formula, symmetry, system, functional, result, experimental value
monoclinic PdAlGeIrTe2, "P21/c, #14", -, r²SCAN+rVV10, density 8.88 g/cm³; energy above competing phases 88 meV/atom; cohesive energy 4.59 eV/atom, -
W42Tc6Si11, Pmm2, -, r2SCAN, density 15.99 g/cm³; energy above competing phases 29 meV/atom; cohesive energy 7.31 eV/atom; states at Fermi level 0.29 per eV per atom, -
valentinite (antimony sesquioxide), -, -, r²SCAN+rVV10, density 5.94 g/cm³; energy above competing phases -35 meV/atom; cohesive energy 4.28 eV/atom, "density 5.7 g/cm³ (orthorhombic, approximate); Sb2O3 (phase not stated): cohesive energy 4.14 eV per atom (heats of formation)"
AlZr3Ti5WO20, P-1, -, r2SCAN, density 5.48 g/cm³; energy above competing phases 22 meV/atom; cohesive energy 6.93 eV/atom, -
orthorhombic Al2Fe4TaTiH, "Pmmm, #47", -, r2SCAN, density 8.31 g/cm³; cohesive energy 4.78 eV/atom; states at Fermi level 0.019 per eV per atom, -
trigonal TiPbI6, "P-3m1, #164", -, r²SCAN+rVV10, density 4.74 g/cm³; energy above competing phases 18 meV/atom; cohesive energy 2.88 eV/atom, -
rhombohedral Ti2MoSiP6O24, "R3, #146", -, r²SCAN+U+rVV10, density 3.08 g/cm³, -
tetragonal GaZnLiAs2, "P-4m2, #115", -, r²SCAN+rVV10, density 5.06 g/cm³; energy above competing phases 75 meV/atom; cohesive energy 2.96 eV/atom, -
hexagonal MoZnN2, "P63/mmc, #194", -, r2SCAN, density 7.95 g/cm³; energy above competing phases 29 meV/atom; cohesive energy 4.57 eV/atom, -
rhombohedral Ga3ZnNi3Ge, "R-3m, #166", -, OFR2, density 7.83 g/cm³; states at Fermi level 0.39 per eV per atom, -
YAg2In, Fm-3m, -, r2SCAN, density 8.29 g/cm³; energy above competing phases -25 meV/atom; cohesive energy 3.47 eV/atom; states at Fermi level 0.34 per eV per atom, -
monoclinic Bi2AgO6, "C2/m, #12", -, r2SCAN, density 8.21 g/cm³; energy above competing phases 163 meV/atom; cohesive energy 3.33 eV/atom; states at Fermi level 0.07 per eV per atom, -
cubic strontium disulfide (SrS2), "Pa-3, #205", -, r²SCAN+rVV10, density 3.01 g/cm³; energy above competing phases 98 meV/atom; cohesive energy 4.26 eV/atom, -
monoclinic Na5SiP3, "P21/c, #14", -, r2SCAN, density 2.09 g/cm³; energy above competing phases -48 meV/atom; cohesive energy 2.79 eV/atom, -
rhombohedral V12C7, "R3m, #160", without spin polarization, r2SCAN, density 5.83 g/cm³; cohesive energy 6.30 eV/atom; states at Fermi level 0.533 per eV per atom, -
tetragonal Cr4NbN, "P4/nmm, #129", -, r2SCAN, density 7.10 g/cm³; energy above competing phases 43 meV/atom; cohesive energy 4.60 eV/atom; states at Fermi level 0.24 per eV per atom, -